Computed values

Crystal	System	Functional	Remark	Result
methylated a-SiO2 (SiOCH model) with 2.8 Si-CH3 and 1.4 OH per nm²	reaction [C4H10O3Si]H* + RuO4 → [C4H10O3Si]ORuO2(OH)* at a full inhibitor layer of butyltrihydroxysilane (bound by Si(nBu)(OH)3 → SiC4H11O3* + H*; 2.8 per nm²), 1.45 nm² surface unit cell	optB88-vdW//r2SCAN+rVV10	not checked against measurements; an unconfirmed saddle; one patch of a glass that a learned potential made; the slab may have a lower form	transition-state level, with the zero of energy at the separated reactants 0.44 eV; activation barrier relative to the adsorbed state 1.04 eV
OH-terminated amorphous HfO2 (6.7 OH nm⁻²)	reaction Ru(EtCp)2 → Ru(EtCp)* + EtCp* (Ru(EtCp)2 = bis(ethylcyclopentadienyl)ruthenium), 1.19 nm² surface unit cell	rev-vdW-DF2//r2SCAN+rVV10	r2SCAN+rVV10 missed its lab check on barriers; one patch of a glass that a learned potential made; the saddle may be that of another motion	transition-state level, with the zero of energy at the separated reactants 2.15 eV
bare W(110)	reaction Hf(OtBu)4 → Hf(OtBu)3* + OtBu* (Hf(OtBu)4 = tetrakis(tert-butoxo)hafnium) at a full inhibitor layer of bis(dimethylamino)dimethylsilane (bound by SiMe2(NMe2)2 → SiC4H12N* + C2H6N*; 1.3 per nm²), 1.48 nm² cell	r2SCAN+rVV10	not checked against measurements; from a constrained structure, not a true saddle; the inhibitors move aside, over an unknown barrier	transition-state level, with the zero of energy at the separated reactants 2.34 eV; activation barrier relative to the adsorbed state 3.26 eV; ΔETS = ETS(with inhibitor) − ETS(without inhibitor), best site on each surface 5.25 eV
a-Si3N4 with 4.3 NH2/nm² and 4.3 NH/nm²	reaction [C6H4N3]* + HfCp(NMe2)3 → NMe2* + [C6H4N3]Hf(C5H5)(NMe2)2 (HfCp(NMe2)3 = (cyclopentadienyl)tris(dimethylamido)hafnium) at a full inhibitor layer of benzotriazole (bound by benzotriazole + NH2* → C6H4N3* + NH3; 3.4 per nm²), 1.16 nm² surface unit cell	ωB97M-V//r2SCAN+rVV10	not checked against measurements; from a constrained structure, not a true saddle; its edge-sharing tetrahedra may be unusually reactive; one patch of a glass that a learned potential made; the slab has a lower form	transition-state level, with the zero of energy at the separated reactants 4.07 eV; activation barrier relative to the adsorbed state 4.93 eV
clean Ru(0001)	reaction Ru(tmm)(CO)3 → Ru(tmm)(CO)2* + CO* (Ru(tmm)(CO)3 = tricarbonyl(trimethylenemethane)ruthenium) at a full inhibitor layer of C6H6 (bound by C6H6 → C6H6*; 2.5 per nm²), 1.57 nm² surface unit cell	optB88-vdW//r2SCAN+rVV10	not checked against measurements; includes a rearrangement of the surface; the inhibitors move aside, over an unknown barrier; the top may be a constrained point on the way into the layer	transition-state level, with the zero of energy at the separated reactants 0.70 eV; ΔETS = ETS(with inhibitor) − ETS(without inhibitor), best site on each surface 3.85 eV
OH-terminated amorphous Al2O3 (7.2 OH nm⁻²)	reaction O-[C4H12NSi]* + MoCl5 → O-MoCl4* + [C4H12NSi]Cl at a full inhibitor layer of bis(dimethylamino)dimethylsilane (bound by SiMe2(NMe2)2 + H* → SiC4H12N* + C2H7N; 1.8 per nm²), 1.11 nm² surface unit cell	optB88-vdW//r2SCAN+rVV10	not checked against measurements; an unconfirmed saddle; one patch of a glass that a learned potential made; other bonds change too; the slab has a lower form	transition-state level, with the zero of energy at the separated reactants 0.25 eV; activation barrier relative to the adsorbed state 1.08 eV